DFT results

Q: What does r2SCAN meta-GGA give for SrCu3Ga2 in Cmcm, No. 63?
A: The density is 6.59 g/cc, the energy relative to competing phases is 43 meV per atom, the cohesive energy per atom is 3.45 eV/atom and the DOS at EF is 0.42 per eV per atom.

Q: What does r2SCAN meta-GGA give for HfZr2C2 in C2/c?
A: The modulus of elasticity in shear is 117 GPa and the E-modulus is 285 GPa.

Q: What does r2SCAN meta-GGA give for the MgTa3Ru4(112) surface in Pmmm, No. 47?
A: The vacuum work function is 4.6 eV.

Q: What does r2SCAN+U give for FeSbO4 in I41md?
A: The weak magnetisation μ0M is 0 mT.

Task: estimate the r2SCAN meta-GGA result for CaYAlO4 in Aem2.
Answer: net magnetization 0.0 μB per atom

Task: estimate the r2SCAN meta-GGA result for Cs2TlF6 in Fm-3m, No. 225.
Answer: volume 21 A^3/atom

Task: estimate the r2SCAN meta-GGA result for the (201) surface of Sc4SiS2 in Cmmm.
Answer: vacuum work function 3.3 eV

Task: estimate the r2SCAN meta-GGA result for the GdNi2B2(021) surface in C2/c, No. 15.
Answer: vacuum work function 3.9 eV